{"formula": "BaSm2O4", "sg": "Pnma", "xc": "DFT-HSE06", "remark": "4f levels left out", "computed energy band gap [eV]": 4.64}
{"formula": "La3Lu2Ga3O12 garnet", "xc": "DFT-HSE06", "computed minimum direct band gap [eV]": 4.76, "computed band gap in the presence of spin-orbit coupling [eV]": 4.72}
{"formula": "Os2VAl", "sg": "Fm-3m", "xc": "DFT-r2SCAN", "shear modulus μ [GPa]": 163, "Young modulus [GPa]": 413}
{"formula": "Hf3Ta2Si3N", "sg": "P63/mcm", "case": "(10-10) surface plane", "xc": "DFT-r2SCAN", "surface energy γ [J/m2]": 2.35}
{"formula": "BiMgO(PO4)", "sg": "P21/c", "case": "point defect Li_Mg", "xc": "the study of a defect (r2SCAN, against HSE06's band edges, with one trapped carrier's self-interaction removed)", "E_f(defect) at EF = (EV + EC)/2 for the most favorable chemical potentials [eV]": 0.32}
{"formula": "Sr2ZnIrO6", "sg": "P21/c", "xc": "DFT-r2SCAN", "ρ_calc [g cm⁻³]": 7.09, "E_compound − E_competing phases [meV/atom]": -29, "atomization energy per atom [eV per atom]": 4.93}
{"formula": "Er2Pt9Ga3", "sg": "C2/c", "case": "(001) surface plane", "xc": "RPBE", "energy of oxygen adsorption with the revised Perdew–Burke–Ernzerhof (RPBE) functional [eV]": -0.39, "RPBE Ead(CO) [eV]": -1.75, "ΔE_O* − ΔE_CO* from RPBE [eV]": 1.36}
{"formula": "Cs3Ga7Ge6As4", "sg": "F-43m", "xc": "r2SCAN+rVV10", "shear modulus μ [GPa]": 47, "Young modulus [GPa]": 110}
{"formula": "WBO4", "sg": "I41/amd", "xc": "r2SCAN+U", "net magnetization [μ_B/atom]": 0.00}
{"formula": "CsHfON", "sg": "I212121", "xc": "DFT-r2SCAN", "computed energy band gap [eV]": 2.49}
{"formula": "SiB3N4", "sg": "R-3m", "xc": "DFT-r2SCAN", "ΔEf [eV per atom]": -1.16}
{"formula": "Al6F19", "sg": "P1", "xc": "DFT-r2SCAN", "self-trapping energy of the hole polaron [eV]": 1.48, "single-particle level of the hole polaron measured from the VBM [eV]": 3.71}
{"formula": "La2CoZnB", "sg": "P4/nmm", "xc": "r2SCAN+rVV10", "weighted surface energy of the Wulff shape [J/m2]": 1.21, "dominant facet family's share of the equilibrium crystal shape (ECS) area [%]": 33, "particle flatness (Wulff model)": 1.44, "elongation of the Wulff polyhedron": 1, "particle sphericity from the Wulff construction": 0.92, "E_form (5 nm NP) [eV per atom]": -0.139}
{"formula": "RuZn3", "sg": "I4/mmm", "xc": "DFT-r2SCAN", "net magnetization [μ_B/atom]": 0.12}
{"formula": "Ti7C6Te", "sg": "P63/mmc", "xc": "DFT-PBEsol", "ΔEf [eV per atom]": -0.84}
{"formula": "K2Ca9Ni6Ru18P24", "sg": "C222", "xc": "DFT-r2SCAN", "remark": "the magnetic order is undecided", "max. atomic moment [Bohr magnetons]": 0.44, "saturation magnetization [T]": 0.00, "abs(P(EF)) [%]": 0.00, "energy gain of the FM state over the most stable alternative spin configuration [meV per magnetic atom]": -2}
{"formula": "TlLaO(CO3)", "sg": "P-6m2", "case": "(11-22) surface", "xc": "DFT-PBEsol", "surface energy γ [J/m2]": 0.43}
{"formula": "La6PtI10", "sg": "P-1", "case": "(001) surface plane", "xc": "DFT-r2SCAN", "remark": "on (001), next to La", "activation barrier Ea for dissociative adsorption of H2(g) calculated with the r2SCAN functional [eV]": 0.39, "dissociation barrier of adsorbed H2 (r2SCAN) [eV]": 0.48, "r²SCAN transition state energy for dissociative chemisorption of H2 [eV]": 0.39}
{"formula": "ordered Mg0.25Hg0.5Zn0.25Te", "sg": "I-42m", "case": "(001) surface plane", "xc": "RPBE", "remark": "relaxed again to a volume 9% larger than its try's", "energy of hydrogen adsorption with the revised Perdew–Burke–Ernzerhof (RPBE) functional [eV]": 1.14, "RPBE Ead(OH) [eV]": 1.17, "ΔE_H* − ΔE_OH* from RPBE [eV]": -0.04}
{"formula": "Ir9Zn5GaSi3", "sg": "P-6m2", "xc": "DFT-r2SCAN", "ρ_calc [g cm⁻³]": 14.90, "E_compound − E_competing phases [meV/atom]": 231, "atomization energy per atom [eV per atom]": 5.16, "DOS at EF [per eV per atom]": 0.35}
{"formula": "Sr2CdMoO6", "sg": "P21/c", "xc": "DFT-r2SCAN", "net magnetization [μ_B/atom]": 0.00}
{"formula": "Ta2ReB2", "sg": "Pmmn", "case": "(001) surface plane", "xc": "RPBE", "RPBE molecular adsorption energy of N2 [eV]": -1.46}
{"formula": "Mn2Ni3Ga", "sg": "P63/mmc", "case": "(10-12) surface", "xc": "DFT-r2SCAN", "work function [eV]": 4.22}
{"formula": "Ba3Y2O6", "sg": "I4/mmm", "xc": "DFT-HSE06", "computed energy band gap [eV]": 3.99}
{"formula": "Ge16PF31", "sg": "P1", "xc": "r2SCAN+D4", "ρ_calc [g cm⁻³]": 3.86, "E_compound − E_competing phases [meV/atom]": 80}
{"formula": "rhombohedral NiSe", "xc": "DFT-r2SCAN", "remark": "the magnetic order is undecided", "max. atomic moment [Bohr magnetons]": 0.58, "saturation magnetization [T]": 0.00, "abs(P(EF)) [%]": 0.00, "energy gain of the FM state over the most stable alternative spin configuration [meV per magnetic atom]": -5}
{"formula": "Sc2MgCu2", "sg": "P4/mbm", "xc": "DFT-r2SCAN", "remark": "metallic, and in good metals electrons carry most of the heat", "average sound velocity vm [km/s]": 2.47, "max. P-wave velocity VP over all directions [km/s]": 5.28, "minimum sound velocity over all directions [km/s]": 1.95, "polycrystalline specific acoustic impedance ρv_L [MRayl]": 21.7, "Cahill minimum thermal conductivity κ_min at room temperature [W m-1 K-1]": 0.69}
{"formula": "RuGe", "sg": "Pm-3m", "case": "(110) surface, slab: large", "xc": "BEEF-vdW, on RPBE's structures", "energy of adsorption Ead of hydrogen at the BEEF-vdW level [eV]": -0.11}
{"formula": "VO2F·H2O", "sg": "Pc", "xc": "r2SCAN+rVV10", "ΔEf [eV per atom]": -2.00}
{"formula": "BaPtSn", "sg": "P213", "xc": "DFT-r2SCAN", "atomic volume [Å3/atom]": 30.5}
{"formula": "Sc3Hf2N", "sg": "P63/mmc", "xc": "DFT-r2SCAN", "ρ_calc [g cm⁻³]": 7.02, "E_compound − E_competing phases [meV/atom]": 107, "atomization energy per atom [eV per atom]": 5.56, "DOS at EF [per eV per atom]": 0.69}
{"formula": "ordered Mg0.25Zn0.75O", "sg": "Cmcm", "xc": "DFT-r2SCAN", "atomic volume [Å3/atom]": 12.3}